First-principles data

Within PBEsol, the monoclinic Na₂LiRh₃O₆(010) surface in C2/m, #12 (14.1 Å film) (remark: doubtful: it includes the strain energy of another functional's geometry) is found to have a surface energy σ of 1.86 J m⁻². Within PBE, the (110) surface of PdFe3 in Fm-3m (6.2 Å film) (remark: doubtful: it includes the strain energy of another functional's geometry) is found to have a surface energy σ of 2.05 J m⁻². The (11-20) surface of InAl2Sb3 in P3m1 (9.0 Å film) was studied in LDA (remark: doubtful: it includes the strain energy of another functional's geometry), where its surface energy σ equals 0.63 J m⁻². the rhombohedral Cu₃Zn(112̄0) surface in R3̄m, #166 (5.1 Å film) was studied in LDA, where its surface energy σ equals 1.80 J m⁻². Within PET-MAD-S 1.6 (machine-learned potential), the orthorhombic IrPdSi₂(100) surface in Pmn2₁, #31 (7.0 Å film) is found to have a surface energy σ of 1.86 J m⁻². the monoclinic Ga₃Al₂AsSb₄(010) surface in Cm, #8 (8.6 Å film) was studied in PBEsol, where its surface energy σ equals 0.59 J m⁻². the tetragonal LaNi₂P₂(100) surface in I4/mmm, #139 (4.0 Å film) was studied in LDA (remark: doubtful: it includes the strain energy of another functional's geometry), where its surface energy σ equals 1.59 J m⁻². Within PBE, the rhombohedral Na₃LiI₄(101̄0) surface in R3̄m, #166 (6.5 Å film) is found to have a surface energy σ of 0.19 J m⁻². Within PET-OMAD-S (machine-learned potential), the monoclinic TiTaGe₂Si₂(100) surface in C2, #5 (6.4 Å film) is found to have a surface energy σ of 1.90 J m⁻². the orthorhombic Pt₂GeSi(100) surface in Pmn2₁, #31 (9.1 Å film) was studied in AM05 (remark: doubtful: it includes the strain energy of another functional's geometry), where its surface energy σ equals 1.42 J m⁻². The (001) facet of monoclinic MgSiO₃ (magnesium metasilicate) in C2/m, #12 (22.1 Å film) was studied in PBEsol, where its surface energy σ equals 1.58 J m⁻². The (001) surface of NiS in Fm-3m (14.0 Å film) was studied in PBEsol, where its surface energy σ equals 0.34 J m⁻². Within PBEsol, the orthorhombic Co₂NiSi₆(100) surface in Immm, #71 (3.8 Å film) is found to have a surface energy σ of 1.80 J m⁻². Within PBE, the monoclinic AlGa₃N₄(010) surface in Cm, #8 (8.0 Å film) is found to have a surface energy σ of 1.77 J m⁻². Within SCAN, the trigonal Mg₂AsI(112̄0) surface in P3m1, #156 (8.2 Å film) (remark: doubtful: it includes the strain energy of another functional's geometry) is found to have a surface energy σ of 0.52 J m⁻². the monoclinic La₄S₅O(010) surface in Cm, #8 (4.3 Å film) was studied in PBE+D3(BJ) (remark: doubtful: it includes the strain energy of another functional's geometry), where its surface energy σ equals 0.79 J m⁻². Within SevenNet-l3i5 (machine-learned potential), the orthorhombic In₃Al₂As₂Sb₃(100) surface in Imm2, #44 (4.4 Å film) is found to have a surface energy σ of 0.35 J m⁻². the rhombohedral InGaAl₃As₅(112̄0) surface in R3m, #160 (4.1 Å film) was studied in PBE, where its surface energy σ equals 0.47 J m⁻². Within PW91, the (11-20) surface of Sc2O3 in R3m (10.2 Å film) (remark: doubtful: it includes the strain energy of another functional's geometry) is found to have a surface energy σ of 0.77 J m⁻². the rhombohedral GaAlO₃(0001) surface in R3̄, #148 (8.8 Å film) was studied in LDA (remark: doubtful: it includes the strain energy of another functional's geometry), where its surface energy σ equals 1.31 J m⁻². the rhombohedral Hg₂STe(112̄0) surface in R3m, #160 (6.6 Å film) was studied in MACE-MPA-0 (machine-learned potential), where its surface energy σ equals 0.09 J m⁻². Within r2SCAN, the tetragonal GeSiO₄(100) surface in P4̄2₁m, #113 (8.5 Å film) (remark: doubtful: it includes the strain energy of another functional's geometry) is found to have a surface energy σ of 1.26 J m⁻². The (11-20) surface of InGaAlP3 in P3m1 (4.0 Å film) was studied in PBE (remark: doubtful: it includes the strain energy of another functional's geometry), where its surface energy σ equals 0.59 J m⁻². Within PBE+D3, the alpha-cristobalite silica(001) surface in P4₃2₁2, #96 (15.5 Å film) (remark: doubtful: it includes the strain energy of another functional's geometry) is found to have a surface energy σ of 2.11 J m⁻². In experiments on SiO2 (amorphous), the mean surface energy is 0.26 J/m² (296 K, total surface energy (enthalpy), heat of solution).